orthorhombic ZrMn₅Ga₇ (Imm2) by DFT (r2SCAN) => Zr 4d partial density of states at the Fermi level per eV per Zr atom 0.73, Mn 3d partial density of states at the Fermi level per eV per Mn atom 0.61, Ga 4s partial density of states at the Fermi level per eV per Ga atom 0.038, Ga 4p partial density of states at the Fermi level per eV per Ga atom 0.19
CaMgAu5 (I-4m2) by DFT (r2SCAN) => Ca 3d partial density of states at the Fermi level per eV per Ca atom 0.34, Au 5d partial density of states at the Fermi level per eV per Au atom 0.078
cubic Ca₃Co₄Sn₄ (I4̄3m) by DFT (r2SCAN) => Ca 3d partial density of states at the Fermi level per eV per Ca atom 0.35, Co 3d partial density of states at the Fermi level per eV per Co atom 1.30, Sn 5s partial density of states at the Fermi level per eV per Sn atom 0.025, Sn 5p partial density of states at the Fermi level per eV per Sn atom 0.44
cubic CaMn₄P₁₂ (Im3̄) by DFT (r2SCAN) => Ca 3d partial density of states at the Fermi level per eV per Ca atom 0.031, Mn 3d partial density of states at the Fermi level per eV per Mn atom 0.79, P 3p partial density of states at the Fermi level per eV per P atom 0.10
Fe5Co6Ga (Immm) by DFT (r2SCAN) => Fe 3d partial density of states at the Fermi level per eV per Fe atom 0.12, Co 3d partial density of states at the Fermi level per eV per Co atom 0.086, Ga 4s partial density of states at the Fermi level per eV per Ga atom 0.046, Ga 4p partial density of states at the Fermi level per eV per Ga atom 0.23
Ni2Fe3Sn(PO4)6 (R3) by r2SCAN+U => Ni 3d partial density of states at the Fermi level per eV per Ni atom 0.076, Fe 3d partial density of states at the Fermi level per eV per Fe atom 0.23, Sn 5s partial density of states at the Fermi level per eV per Sn atom 0.001, Sn 5p partial density of states at the Fermi level per eV per Sn atom 0.003, P 3p partial density of states at the Fermi level per eV per P atom 0.004, O 2p partial density of states at the Fermi level per eV per O atom 0.36
Cs2PaU3O12 (R-3m) by DFT (r2SCAN) => Pa 6d partial density of states at the Fermi level per eV per Pa atom 0.004, Pa 5f partial density of states at the Fermi level per eV per Pa atom 0.018, U 6d partial density of states at the Fermi level per eV per U atom 0.002, U 5f partial density of states at the Fermi level per eV per U atom 3.57, O 2p partial density of states at the Fermi level per eV per O atom 0.002
triclinic Co₂Pd₂Pt₅ (P1̄) by DFT (r2SCAN) => Co 3d partial density of states at the Fermi level per eV per Co atom 0.92, Pd 4d partial density of states at the Fermi level per eV per Pd atom 0.73, Pt 5d partial density of states at the Fermi level per eV per Pt atom 0.69
monoclinic BiSc₆Se₃ (P2₁/m) by DFT (r2SCAN) => Bi 6s partial density of states at the Fermi level per eV per Bi atom 0.009, Bi 6p partial density of states at the Fermi level per eV per Bi atom 0.055, Sc 3d partial density of states at the Fermi level per eV per Sc atom 0.91, Se 4p partial density of states at the Fermi level per eV per Se atom 0.054
orthorhombic Sr₂Ru₂Rh₃B₄ (Fmmm) by DFT (r2SCAN) => Sr 4d partial density of states at the Fermi level per eV per Sr atom 0.24, Ru 4d partial density of states at the Fermi level per eV per Ru atom 0.65, Rh 4d partial density of states at the Fermi level per eV per Rh atom 0.45, B 2p partial density of states at the Fermi level per eV per B atom 0.30
cubic ZrTa₂ (Fd3̄m) by DFT (r2SCAN) => Zr 4d partial density of states at the Fermi level per eV per Zr atom 1.99, Ta 5d partial density of states at the Fermi level per eV per Ta atom 1.42
AuGa8 (I4/mmm) by DFT (r2SCAN) => Au 5d partial density of states at the Fermi level per eV per Au atom 0.097, Ga 4s partial density of states at the Fermi level per eV per Ga atom 0.13, Ga 4p partial density of states at the Fermi level per eV per Ga atom 0.24